Crystal  System  Theory  Remark  Lower limit of log10 of the uptake-rate selectivity for Cl-terminated SiGe over SiO2 at 400 °C  Lower limit of log10 of the uptake-rate selectivity for Cl-terminated SiGe over SiO2 at 500 °C  Lower limit of log10 of the uptake-rate selectivity for Cl-terminated SiGe over SiO2 at 600 °C  Upper limit of log10 S at 400 °C (S = uptake rate on Cl-terminated SiGe divided by that on SiO2)  Upper limit of log10 S at 500 °C (S = uptake rate on Cl-terminated SiGe divided by that on SiO2)  Upper limit of log10 S at 600 °C (S = uptake rate on Cl-terminated SiGe divided by that on SiO2)
Si0.5Ge0.5(100)-(2×1) with one Cl on each dimer atom versus amorphous SiO2 with 4.1 OH per nm²  initial uptake of SiCl4 with no inhibitor, 10 Pa precursor partial pressure  transition-state theory on optB88-vdW//r2SCAN+rVV10 (no better than guessing on published processes)  r2SCAN+rVV10 missed its lab check on sticking probabilities; first steps on ideal surfaces, not a film's selectivity; one patch of a glass that a learned potential made; the limits are for a further step that takes 1 s or no time; the reference surface relaxed to a lower form; the slab has a lower form; this approach missed its lab check on selectivity  -17.4  -16.7  -16.2  -13.7  -11.8  -10.3